{"compound": "MnInAlSe4", "space_group": "I-4", "method": "r2SCAN+rVV10 shifted to the HSE06 gap", "refractive index perpendicular to the c axis at 589 nm": 2.61, "refractive index n_c at 589 nm": 2.60}